First-principles data

## hexagonal BN, C incorporated on the B sublattice (C(B)), at the experimental lattice parameters, charge state -1
r2SCAN meta-GGA results
remark: such values missed their lab check
N 1s core-electron binding energy shift ΔCEBE referenced to defect-free bulk (initial-state model, mean of 3 atoms at a distance of 1.5 Å from the defect centre): -0.78 eV
N 1s core-electron binding energy shift ΔCEBE referenced to defect-free bulk (initial-state model, mean of 3 atoms at a distance of 2.9 Å from the defect centre): -0.97 eV
N 1s initial-state CLS (binding-energy scale, perfect-crystal reference) of one atom at a distance of 3.1 Å from the defect centre: -0.98 eV

## aluminum nitride AlN, Y incorporated on the Al sublattice complexed with Ge incorporated on the Al sublattice (Y(Al)–Ge(Al)), net charge +1 e
r2SCAN meta-GGA results
remark: such values missed their lab check
initial-state N 1s core-level binding energy shift relative to the pristine crystal for an atom 3.3 Å from the defect center (higher value of 2 inequivalent site types at that distance): 1.26 eV
N 1s initial-state CLS (binding-energy scale, perfect-crystal reference) of one atom at a distance of 3.6 Å from the defect centre: -0.12 eV